Simulation summary

* gaseous IrCp(thf), name: (cyclopentadienyl)(tetrahydrofuran)iridium: binary-encounter-Bethe (BEB) theory on G0W0 levels//ωB97X-D3(BJ) (remark: not checked against measurements; a ground state's spin is unsure) electron-impact ionization rate coefficient (Maxwellian electrons, kT = 2 eV) 4.8e-15 m³/s, electron-impact ionization rate coefficient (Maxwellian electrons, kT = 3 eV) 2e-14 m³/s, electron-impact ionization rate coefficient (Maxwellian electrons, kT = 5 eV) 8.2e-14 m³/s, electron-impact ionization rate coefficient (Maxwellian electrons, kT = 10 eV) 3.1e-13 m³/s
* gaseous LaCl3(AsH3), name: (arsine)trichlorolanthanum: binary-encounter-Bethe (BEB) theory on G0W0 levels//ωB97X-D3(BJ) (remark: not checked against measurements) electron-impact ionization rate coefficient (Maxwellian electrons, kT = 2 eV) 5.8e-16 m³/s, electron-impact ionization rate coefficient (Maxwellian electrons, kT = 3 eV) 5.2e-15 m³/s, electron-impact ionization rate coefficient (Maxwellian electrons, kT = 5 eV) 3.4e-14 m³/s, electron-impact ionization rate coefficient (Maxwellian electrons, kT = 10 eV) 1.7e-13 m³/s
* gaseous Ga(NHMe), name: (methylamido)gallium: binary-encounter-Bethe (BEB) theory on G0W0 levels//ωB97X-D3(BJ) (remark: not checked against measurements) electron-impact ionization rate coefficient (Maxwellian electrons, kT = 2 eV) 5.2e-16 m³/s, electron-impact ionization rate coefficient (Maxwellian electrons, kT = 3 eV) 3.2e-15 m³/s, electron-impact ionization rate coefficient (Maxwellian electrons, kT = 5 eV) 1.7e-14 m³/s, electron-impact ionization rate coefficient (Maxwellian electrons, kT = 10 eV) 7.3e-14 m³/s
* gaseous Ge(MeCp)2, name: bis(methylcyclopentadienyl)germanium: binary-encounter-Bethe (BEB) theory on Hartree-Fock orbitals with an ωB97M-V threshold (remark: not checked against measurements) electron-impact ionization rate coefficient (Maxwellian electrons, kT = 2 eV) 1.8e-15 m³/s, electron-impact ionization rate coefficient (Maxwellian electrons, kT = 3 eV) 1e-14 m³/s, electron-impact ionization rate coefficient (Maxwellian electrons, kT = 5 eV) 5.3e-14 m³/s, electron-impact ionization rate coefficient (Maxwellian electrons, kT = 10 eV) 2.4e-13 m³/s
* gaseous W(NtBu), name: (tert-butylimido)tungsten: binary-encounter-Bethe (BEB) theory on G0W0 levels//ωB97X-D3(BJ) (remark: not checked against measurements) electron-impact ionization rate coefficient (Maxwellian electrons, kT = 2 eV) 2.2e-15 m³/s, electron-impact ionization rate coefficient (Maxwellian electrons, kT = 3 eV) 1.1e-14 m³/s, electron-impact ionization rate coefficient (Maxwellian electrons, kT = 5 eV) 4.6e-14 m³/s, electron-impact ionization rate coefficient (Maxwellian electrons, kT = 10 eV) 1.8e-13 m³/s
* gaseous TiCl4(py), name: tetrachloro(pyridine)titanium: binary-encounter-Bethe (BEB) theory on Hartree-Fock orbitals with an ωB97M-V threshold (remark: not checked against measurements) electron-impact ionization rate coefficient (Maxwellian electrons, kT = 2 eV) 4e-16 m³/s, electron-impact ionization rate coefficient (Maxwellian electrons, kT = 3 eV) 4e-15 m³/s, electron-impact ionization rate coefficient (Maxwellian electrons, kT = 5 eV) 3e-14 m³/s, electron-impact ionization rate coefficient (Maxwellian electrons, kT = 10 eV) 1.7e-13 m³/s
* gaseous GaCl2(OPh), name: dichloro(phenoxo)gallium: binary-encounter-Bethe (BEB) theory on G0W0 levels//ωB97X-D3(BJ) (remark: not checked against measurements) electron-impact ionization rate coefficient (Maxwellian electrons, kT = 2 eV) 6.4e-16 m³/s, electron-impact ionization rate coefficient (Maxwellian electrons, kT = 3 eV) 5e-15 m³/s, electron-impact ionization rate coefficient (Maxwellian electrons, kT = 5 eV) 3.2e-14 m³/s, electron-impact ionization rate coefficient (Maxwellian electrons, kT = 10 eV) 1.7e-13 m³/s
* gaseous TaCl2(NH2), name: amidodichlorotantalum: binary-encounter-Bethe (BEB) theory on G0W0 levels//ωB97X-D3(BJ) (remark: not checked against measurements; a ground state's spin is unsure; spin-contaminated) electron-impact ionization rate coefficient (Maxwellian electrons, kT = 2 eV) 9.8e-16 m³/s, electron-impact ionization rate coefficient (Maxwellian electrons, kT = 3 eV) 5.5e-15 m³/s, electron-impact ionization rate coefficient (Maxwellian electrons, kT = 5 eV) 2.8e-14 m³/s, electron-impact ionization rate coefficient (Maxwellian electrons, kT = 10 eV) 1.2e-13 m³/s
* gaseous GeCl4(NHMe2), name: tetrachloro(dimethylamine)germanium: binary-encounter-Bethe (BEB) theory on G0W0 levels//ωB97X-D3(BJ) (remark: not checked against measurements) electron-impact ionization rate coefficient (Maxwellian electrons, kT = 2 eV) 4.8e-16 m³/s, electron-impact ionization rate coefficient (Maxwellian electrons, kT = 3 eV) 4.6e-15 m³/s, electron-impact ionization rate coefficient (Maxwellian electrons, kT = 5 eV) 3.3e-14 m³/s, electron-impact ionization rate coefficient (Maxwellian electrons, kT = 10 eV) 1.8e-13 m³/s
* gaseous InMe3(NMe3), name: trimethyl(trimethylamine)indium: binary-encounter-Bethe (BEB) theory on G0W0 levels//ωB97X-D3(BJ) (remark: not checked against measurements) electron-impact ionization rate coefficient (Maxwellian electrons, kT = 2 eV) 8.6e-16 m³/s, electron-impact ionization rate coefficient (Maxwellian electrons, kT = 3 eV) 6.1e-15 m³/s, electron-impact ionization rate coefficient (Maxwellian electrons, kT = 5 eV) 3.7e-14 m³/s, electron-impact ionization rate coefficient (Maxwellian electrons, kT = 10 eV) 1.9e-13 m³/s
* gaseous ZrEtCl3, name: trichloro(ethyl)zirconium: binary-encounter-Bethe (BEB) theory on G0W0 levels//ωB97X-D3(BJ) (remark: not checked against measurements) electron-impact ionization rate coefficient (Maxwellian electrons, kT = 2 eV) 3.8e-16 m³/s, electron-impact ionization rate coefficient (Maxwellian electrons, kT = 3 eV) 3.7e-15 m³/s, electron-impact ionization rate coefficient (Maxwellian electrons, kT = 5 eV) 2.7e-14 m³/s, electron-impact ionization rate coefficient (Maxwellian electrons, kT = 10 eV) 1.4e-13 m³/s
* gaseous Nb(O)Me2, name: dimethyloxoniobium: binary-encounter-Bethe (BEB) theory on G0W0 levels//ωB97X-D3(BJ) (remark: not checked against measurements) electron-impact ionization rate coefficient (Maxwellian electrons, kT = 2 eV) 5.5e-16 m³/s, electron-impact ionization rate coefficient (Maxwellian electrons, kT = 3 eV) 3.7e-15 m³/s, electron-impact ionization rate coefficient (Maxwellian electrons, kT = 5 eV) 2.2e-14 m³/s, electron-impact ionization rate coefficient (Maxwellian electrons, kT = 10 eV) 1e-13 m³/s
* gaseous GeH2(OH), name: dihydrido(hydroxo)germanium: binary-encounter-Bethe (BEB) theory on G0W0 levels//ωB97X-D3(BJ) (remark: not checked against measurements) electron-impact ionization rate coefficient (Maxwellian electrons, kT = 2 eV) 2.4e-16 m³/s, electron-impact ionization rate coefficient (Maxwellian electrons, kT = 3 eV) 1.7e-15 m³/s, electron-impact ionization rate coefficient (Maxwellian electrons, kT = 5 eV) 9.8e-15 m³/s, electron-impact ionization rate coefficient (Maxwellian electrons, kT = 10 eV) 4.7e-14 m³/s
* gaseous SiF3(dmae), name: (2-dimethylaminoethoxy)trifluorosilane: binary-encounter-Bethe (BEB) theory on G0W0 levels//ωB97X-D3(BJ) (remark: not checked against measurements) electron-impact ionization rate coefficient (Maxwellian electrons, kT = 2 eV) 1.6e-16 m³/s, electron-impact ionization rate coefficient (Maxwellian electrons, kT = 3 eV) 1.8e-15 m³/s, electron-impact ionization rate coefficient (Maxwellian electrons, kT = 5 eV) 1.6e-14 m³/s, electron-impact ionization rate coefficient (Maxwellian electrons, kT = 10 eV) 1e-13 m³/s
* gaseous ZrCp(OH), name: (cyclopentadienyl)(hydroxo)zirconium: binary-encounter-Bethe (BEB) theory on G0W0 levels//ωB97X-D3(BJ) (remark: not checked against measurements) electron-impact ionization rate coefficient (Maxwellian electrons, kT = 2 eV) 2.7e-15 m³/s, electron-impact ionization rate coefficient (Maxwellian electrons, kT = 3 eV) 1.2e-14 m³/s, electron-impact ionization rate coefficient (Maxwellian electrons, kT = 5 eV) 4.7e-14 m³/s, electron-impact ionization rate coefficient (Maxwellian electrons, kT = 10 eV) 1.8e-13 m³/s
* gaseous Ta(NH2), name: amidotantalum: binary-encounter-Bethe (BEB) theory on G0W0 levels//ωB97X-D3(BJ) (remark: not checked against measurements) electron-impact ionization rate coefficient (Maxwellian electrons, kT = 2 eV) 2.3e-15 m³/s, electron-impact ionization rate coefficient (Maxwellian electrons, kT = 3 eV) 9.8e-15 m³/s, electron-impact ionization rate coefficient (Maxwellian electrons, kT = 5 eV) 3.6e-14 m³/s, electron-impact ionization rate coefficient (Maxwellian electrons, kT = 10 eV) 1.2e-13 m³/s